EuHCl in P4/nmm, under uniaxial strain of -0.5% in the [110] direction by MVS → net magnetic moment μ 2.33 μ_B/atom
GaCrB2O6 in R-3, under uniaxial strain of +0.75% in the [0001] direction by HSE06 → net magnetic moment μ 0.30 μ_B/atom
TiTaO4 in I-4m2, +1.6% biaxial strain in the (001) plane by PBEsol → net magnetic moment μ 0.11 μ_B/atom
Rh2UGe2 in Fmmm by PBEsol → net magnetic moment μ 0.00 μ_B/atom
MnBeSeTe in P3m1 by r²SCAN → net magnetic moment μ 1.25 μ_B/atom
InPt2Pu2 in P4/mbm by PBEsol (remark: not the ground state) → net magnetic moment μ 2.03 μ_B/atom
CuS2C2O6F6 in P-1 by PBE0 → net magnetic moment μ 0.06 μ_B/atom
AlNi3U2 in P63/mmc by PBEsol+SOC (remark: doubtful) → net magnetic moment μ 0.19 μ_B/atom
TiNb2WSe8 in Pmm2 by LDA (remark: doubtful) → net magnetic moment μ 0.00 μ_B/atom
CrTi4C2N3 in R3m by PBEsol → net magnetic moment μ 0.20 μ_B/atom
CoPt2Cu3 in Pmmm by OFR2 → net magnetic moment μ 0.40 μ_B/atom
HfVSe3Te in P3m1, on the lattice of HfTaSe3Te by rVV10 → net magnetic moment μ 0.19 μ_B/atom
Al8Cu4Np in I4/mmm by r²SCAN → net magnetic moment μ 0.34 μ_B/atom
Zr2TiLiO6 in I4/m, lattice parameters set to LiTiPb2O6 values by MS2 → net magnetic moment μ 0.10 μ_B/atom
Au3Cr in Pm-3m, -1% (001) biaxial strain by r²SCAN → net magnetic moment μ 1.15 μ_B/atom
Pt6IrFe in I4/mmm, +2% (001) biaxial strain by r2SCAN+SOC → net magnetic moment μ 0.60 μ_B/atom